Computed values

Compound, Space group, Case, Theory, Remark, Result
Nb12Rb5O32, No. 10, -, r2SCAN meta-GGA, -, average surface energy of the equilibrium crystal shape 0.37 J/m²; proportion of the equilibrium particle surface occupied by the dominant facet type 64 %; Wulff shape flatness 3.36; elongation ratio of the Wulff shape 1.11; sphericity of the Wulff shape 0.68; formation energy E_f of 5 nm NPs -2.757 eV atom⁻¹
Lu15Co16Ni17, F-43m, -, r2SCAN meta-GGA, -, E_f -0.28 eV atom⁻¹
ThMo6S8, R-3, "neutral S vacancy, S-rich", r2SCAN meta-GGA, -, defect formation energy 3.62 eV
GeSiSe3, No. 14, -, r2SCAN meta-GGA, -, ε_elec from r2SCAN 7.68
PtRe3Ti5, No. 156, -, DFT-LDA, -, E_f -0.56 eV atom⁻¹
LiCu7Mo3O20Cl, No. 6, -, HSE06 hybrid DFT, -, calculated band gap 3.04 eV
AlZn7Ge7SbAs16, No. 81, no spin, HSE06 hybrid DFT, -, calculated band gap 0.00 eV
TiFeSr2O6, No. 87, (001) face, r2SCAN meta-GGA, may be polar, surface formation energy 1.08 J/m²
Th7BiYBa23S56, No. 8, -, r2SCAN+rVV10, -, calculated band gap 1.84 eV
NiCuAl3, P3m1, -, r2SCAN meta-GGA, -, net magnetization 0.00 Bohr magnetons per atom
HgCdTe2, I-42d, -, r2SCAN+rVV10, -, net magnetization 0.00 Bohr magnetons per atom
Ca5Sc2O8, C2/m, -, r2SCAN meta-GGA, -, net magnetization 0.00 Bohr magnetons per atom